{"formula": "CoFe3LiSi5", "sg": "No. 8", "xc": "DFT (r2SCAN)", "D_calc [g/cm^3]": 6.02, "energy above the convex hull of competing phases [meV/atom]": 152, "cohesive energy [eV atom⁻¹]": 4.54, "DOS at the Fermi level [per eV per atom]": 0.11}
{"formula": "B2CoTa2", "sg": "No. 127", "case": "no spin", "xc": "DFT (PBE)", "E_f [eV atom⁻¹]": -0.64}
{"formula": "NiCoO2", "sg": "R-3m", "xc": "hybrid DFT (HSE06)", "calculated band gap [eV]": 3.60}
{"formula": "BaCdO8Se2", "sg": "No. 150", "xc": "DFT (r2SCAN)", "D_calc [g/cm^3]": 4.61, "cohesive energy [eV atom⁻¹]": 3.97}
{"formula": "BOTa", "sg": "No. 164", "xc": "r2SCAN+rVV10", "E_f [eV atom⁻¹]": -1.65}
{"formula": "Y2TeSeS", "sg": "R3m", "xc": "r2SCAN+rVV10", "volume [A^3/atom]": 28.8}
{"formula": "AuAlSe2", "sg": "P42/m", "xc": "HSEsol", "calculated band gap [eV]": 3.52}
{"formula": "Br6Cs2NaW", "sg": "No. 225", "xc": "hybrid DFT (HSE06)", "calculated band gap [eV]": 2.94}
{"formula": "AlBr10Na3Zr", "sg": "No. 160", "xc": "DFT (r2SCAN)", "E_f [eV atom⁻¹]": -1.60}
{"formula": "Cs10Pd3Pt2", "sg": "No. 71", "xc": "DFT (PBE)", "magnetic moment per atom [Bohr magnetons per atom]": 0.00}
{"formula": "Li4SnS4", "sg": "I-42m", "xc": "DFT (r2SCAN)", "magnetic moment per atom [Bohr magnetons per atom]": 0.00}
{"formula": "lanthanum monoantimonide (LaSb)", "sg": "No. 194", "xc": "DFT (PBE)", "D_calc [g/cm^3]": 5.95, "energy above the convex hull of competing phases [meV/atom]": 148, "cohesive energy [eV atom⁻¹]": 4.59, "DOS at the Fermi level [per eV per atom]": 0.11, "experimental value": "LaSb (Fm-3m): cohesive energy = 913 kJ/mol (heats of formation)"}
{"formula": "TlWSe2Br", "sg": "Pca21", "xc": "hybrid DFT (HSE06)", "calculated band gap [eV]": 1.86}
{"formula": "Li2O2Pd", "sg": "No. 71", "xc": "DFT (PBE)", "calculated minimum direct band gap [eV]": 1.70}
{"formula": "La4PtSi4Sr", "sg": "No. 63", "xc": "DFT (r2SCAN)", "volume [A^3/atom]": 26.3}
{"formula": "PRuS", "sg": "No. 14", "xc": "DFT (r2SCAN)", "D_calc [g/cm^3]": 6.04, "energy above the convex hull of competing phases [meV/atom]": 12, "cohesive energy [eV atom⁻¹]": 4.90, "experimental value": "density = 6.04 g/cm³ (arsenopyrite type, 298 K, X-ray density)"}
{"formula": "AuLaMgP2", "sg": "No. 156", "xc": "DFT (r2SCAN)", "E_f [eV atom⁻¹]": -1.07}
{"formula": "Ca2MgTl", "sg": "Fm-3m", "xc": "DFT (r2SCAN)", "magnetic moment per atom [Bohr magnetons per atom]": 0.00}
{"formula": "RbLiSiP2", "sg": "P4222", "xc": "r2SCAN+rVV10", "magnetic moment per atom [Bohr magnetons per atom]": 0.00}
{"formula": "Cd2Fe2O5", "sg": "No. 46", "xc": "r2SCAN+rVV10", "D_calc [g/cm^3]": 6.45, "energy above the convex hull of competing phases [meV/atom]": 59, "cohesive energy [eV atom⁻¹]": 4.46}
{"formula": "Ag3F6Ni", "sg": "No. 14", "xc": "r2SCAN+U", "volume [A^3/atom]": 13.4}
{"formula": "Au2NaP3", "sg": "No. 15", "xc": "r2SCAN+rVV10", "volume [A^3/atom]": 19.4}
{"formula": "Au3KS2", "sg": "No. 166", "xc": "HSEsol", "calculated minimum direct band gap [eV]": 3.71, "calculated band gap including spin-orbit coupling [eV]": 3.62, "D_calc [g/cm^3]": 6.48}
{"formula": "Li3MnNbO5", "sg": "No. 2", "xc": "r2SCAN+U", "E_f [eV atom⁻¹]": -2.50}